Computed values

- bare molybdenum(110), reaction MoO2Cl2 → MoO2Cl* + Cl* at a full inhibitor layer of diethyl sulfide (bound by Et2S → C2H5S* + C2H5*; 2.6 per nm²), 1.54 nm² of surface per supercell: optB88-vdW//r2SCAN+rVV10 (remark: not checked against measurements; the inhibitors move aside, over an unknown barrier) reaction energy with the products still adsorbed, referenced to the separated reactants -2.84 eV